Simulation summary

Pb2TmSbO6 in R-3 by HSE06 (remark: 4f levels left out) → calculated least direct gap 3.98 eV
SrNdCrO₄ in I4mm by r2SCAN+U → lowest optical vibration at Γ in either order 101 cm⁻¹, spin-phonon shift at Γ 34 cm⁻¹
Nb3GeC in Cmcm by r2SCAN → volume 14.8 Å³/atom
CaCu in P6₃/mmc by phonons alone in PBEsol, at 300 K → mean free path of electrons at 300 K 16.7 nm
BaCaOsH₆ in F-43m by PBE → formation energy -0.52 eV/atom
ThIrBeSi₂ in I4mm by rev-vdW-DF2 → volume 16.8 Å³/atom
Li₂Th(CN₂)₃ in P6₃/mcm by r2SCAN → volume 12.8 Å³/atom
KPd2S3 in R-3m by r2SCAN (remark: without LO-TO splitting) → highest zone-center phonon frequency 326 cm-1
KAlSe₂ in I4/mcm by r2SCAN → formation energy -1.32 eV/atom
AcRu₂Si₂ in I4/mmm by r2SCAN → density 8.49 g/cm³, energy above competing phases -166 meV/atom, states at Fermi level 0.31 per eV per atom
Ga₂GeI₂ in I-4m2 by r2SCAN+rVV10 → energy above competing phases -7 meV/atom
LiMgPtAs in F-43m by r2SCAN → volume 15.2 Å³/atom
Li4Y3S5 in R-3m by r2SCAN+rVV10 → calculated band gap 0.00 eV
NaNbO2 in P63/mmc by HSE06 → calculated band gap 2.25 eV
MgTiRhIr in F-43m by r2SCAN with the coupling to phonons → Sommerfeld coefficient γ in r2SCAN 0.64 mJ/(mol K²)
Ti₂Re in I4/mmm by r2SCAN → density 9.73 g/cm³, energy above competing phases 15 meV/atom, cohesive energy 5.96 eV/atom, states at Fermi level 0.55 per eV per atom